Formula & Space group & Case & Method & Result \\
\hline
NiAs-type VS & - & at p = 5 GPa & AM05 & calculated bandgap 0.0 eV \\
CoIr6Al & P4/mmm & - & PET-OMat-S (machine-learned potential) & elastic constant C44 183.4 GPa; maximum zone-centre vibrational frequency of the computational cell 282.0 1/cm; ν (Hill average) 0.267; polycrystalline longitudinal sound velocity 5.125 km/s; S-wave velocity of the polycrystalline material 2.891 km/s; Debye temperature from elastic constants 397.6 K \\
hexagonal Ti₆FeGa₂ & P-62m, No. 189 & - & DFT-r2SCAN & atomic volume 16 Å^3/atom \\
Gd3AlO & P-4m2 & at 3 GPa & DFT-PBEsol & lattice constant a 4.674 Å; c-axis length 4.677 Å; crystal density 8.366 g/cc; average nearest-neighbor distance 2.530 Å; minimum first-shell distance around Al 3.301 Å; longest Al–neighbour distance in the first coordination sphere 3.311 Å \\
trigonal LuCuHgAs₂ & P3m1, No. 156 & - & DFT-PBEsol & frequency of the lowest Γ-point optical mode (negative values denote imaginary frequencies) 45.96 1/cm \\
monoclinic K₂In₂S₃Te & C2, No. 5 & +1% biaxial strain parallel to (010) & DFT-r2SCAN & calculated bandgap 2.3 eV \\
monoclinic Ge₃Si & P2₁/m, No. 11 & +2% biaxial strain parallel to (001) & Tersoff (force field) & frequency of the lowest Γ-point optical mode (negative values denote imaginary frequencies) 106.2 1/cm \\
cubic MgFeIrSn & F-43m, No. 216 & - & DFT-PBEsol & DOS within ~0.2 eV of E_F 0.948 states/eV per atom; avg. Fermi velocity v_F 2.955 10⁵ m/s; DOS spin polarization near E_F -45.09 %; largest on-site spin moment 0.292 μ_B \\